r2SCAN gives La5Pd2O12 in C2/m a number of 2p electrons per oxygen atom in filled states of 4.7 and an occupied O 2p band centre relative to E_F of -1.90 eV.
r2SCAN predicts that the 193Ir Mössbauer parameters of SrMg4Ir in Pmma, No. 51 has an Ir Mössbauer shift δ (w.r.t. Ir metal) of 1.11 mm/s.
r2SCAN gives Sr3Al3Ge2 in Cmcm, No. 63 a principal component of the electric field gradient at the germanium site of 3.51 ×10²¹ V/m², an EFG asymmetry (Ge) of 0.87, a magnitude of e²qQ/h at the Ge site of 16.6 MHz and a highest zero-field quadrupole resonance frequency of the Ge nuclei of 2.60 MHz.
r2SCAN predicts that Ga3Ge in P4/mmm, No. 123 has a formation energy of 0.25 eV per atom.